Simulation summary

CaBePH (No. 129) by HSE06 → calculated bandgap 1.82 eV
K16N15ClO16F32 (Cm) by r2SCANh → magnetic moment per atom 0.00 μ_B/atom
TlDy4In3Se8 (No. 166) by r2SCAN+rVV10 → shear modulus of elasticity 26 GPa, modulus of elasticity 66 GPa
W3CoB3 (No. 63), (113) slab, NM calculation by r2SCAN → surface energy γ 3.20 J/m^2
Sc3Ta3Os8Sn2 (No. 221) by r2SCAN+rVV10 → ΔEf -0.41 eV per atom
K3Ni2TaO6 (No. 12) by r2SCAN+U → V/N 12.7 Å^3/atom
Co2ZnGa4Ge (No. 3), (111) slab by r2SCAN (remark: on the CoGa2 side of (111), nearest to Co) → r2SCAN activation energy for H2 dissociation from the gas phase 0.06 eV
zinc(II) iodide (ZnI2) (No. 43) by r2SCAN+rVV10 → magnetic moment per atom 0.00 μ_B/atom